LiCdGaS₃ [#8] was studied in HSE06, where its total magnetic moment per atom equals 0.00 μ_B/atom.
Within r2SCAN, Zr₅Ni₄Al [#83] is found to have a total magnetic moment per atom of 0.00 μ_B/atom.
Within HSEsol, Ag₃SbO₄ [#91] is found to have a total magnetic moment per atom of 0.00 μ_B/atom.
Ce₆HoO₁₂ [#148] was studied in r2SCAN (remark: 4f moments left out; the magnetic order is undecided), where its total magnetic moment per atom equals 0.16 μ_B/atom.
Within r2SCAN, ScTi2N2 [Immm] is found to have a total magnetic moment per atom of 0.00 μ_B/atom.
Li6TlPb3 [P21/m] was studied in r2SCAN, where its total magnetic moment per atom equals 0.00 μ_B/atom.
Within r2SCAN, SrAg12 [I4/mmm] is found to have a total magnetic moment per atom of 0.00 μ_B/atom.
Ta₂Te₂S [#11] was studied in r2SCAN, where its total magnetic moment per atom equals 0.00 μ_B/atom.
MnPtSb₆ [#12] was studied in r2SCAN, where its total magnetic moment per atom equals 0.00 μ_B/atom.
infinite-layer SrFeO₂ [#123] was studied in r2SCAN, where its total magnetic moment per atom equals 0.00 μ_B/atom.
SrRh2Sn2 [P4/nmm] was studied in r²SCAN+rVV10, where its total magnetic moment per atom equals 0.00 μ_B/atom.
Within r2SCAN, pyrite-type CdS2 [Pa-3] is found to have a total magnetic moment per atom of 0.00 μ_B/atom.
CaV3O8 [P21/m] was studied in r²SCANh (remark: the magnetic order is undecided), where its total magnetic moment per atom equals 0.08 μ_B/atom.
Within r²SCAN+rVV10, Hf3AlC2 MAX phase [P63/mmc] is found to have a total magnetic moment per atom of 0.00 μ_B/atom.
La3CI5 [P-1] was studied in r²SCAN+rVV10, where its total magnetic moment per atom equals 0.00 μ_B/atom.
Within r2SCAN, Zr₄RhSi [#65] is found to have a total magnetic moment per atom of 0.00 μ_B/atom.
Within r2SCAN, Ca₂Zn₇Ga [#115] is found to have a total magnetic moment per atom of 0.00 μ_B/atom.
Ti4AlCO2 [P63/mmc] was studied in r2SCAN, where its total magnetic moment per atom equals 0.00 μ_B/atom.
Mg₂Mn₃O₈ [#186] was studied in r²SCAN+U, where its total magnetic moment per atom equals 0.69 μ_B/atom.
Within r2SCAN, Co2Al3 [P-3m1] (remark: the magnetic order is undecided) is found to have a total magnetic moment per atom of 0.21 μ_B/atom.
Within PBEsol, Ba₃Pd₂Au₃ [#63] is found to have a total magnetic moment per atom of 0.00 μ_B/atom.
ε-Ag₂V₄O₁₁ was studied in r²SCAN+D4, where its total magnetic moment per atom equals 0.00 μ_B/atom.
2H-GaS was studied in optB86b-vdW, where its total magnetic moment per atom equals 0.00 μ_B/atom.
Within r2SCAN, Sc₆Ru₅Ag [#164] is found to have a total magnetic moment per atom of 0.00 μ_B/atom.